| Compound | Case | Theory | Slab HOMO energy vs. vacuum before reaction [eV] | Vacuum-referenced LUMO level of the slab prior to the reaction [eV] | Slab HOMO energy vs. vacuum after reaction (any gas-phase product removed) [eV] | Post-reaction slab LUMO (vs. vacuum, any volatile product removed) [eV] |
|---|---|---|---|---|---|---|
| (101)-oriented alpha-cristobalite SiO₂ with a silanol number of 4.9 OH/nm2 (all single silanols) | reaction O-H* + BCl3 + pyridine → O-BCl2* + pyridine·HCl (first ligand exchange), A_cell = 1.63 nm² | r2SCAN+rVV10 | -8.31 | -1.60 | -8.07 | -1.74 |